DFT results

FePtNi6 (space group Fm-3m, #225)
functional: LDA
remark: doubtful: it includes the strain energy of another functional's geometry
PtNi3–FeNi3 mixing energy (Pm-3m endmembers as reference): 17.02 meV per atom